First-principles data

Compound & System & Functional & Remark & Mean electron affinity χ of the two faces, referenced to the bulk conduction band minimum [eV] \\
\hline
unsupported 6-cation-layer HfO$_{2}$ (010) slab cleaved from the monoclinic P21/c phase & surface loading of 3 H$_{2}$O for every 26 Å² of each face & one-shot HSE06 on r²SCAN+rVV10 orbitals and geometries & not checked against measurements; some molecules are loosely bound and turn easily; sensitive to the arrangement of H; the k-mesh can miss a band edge & 0.69 \\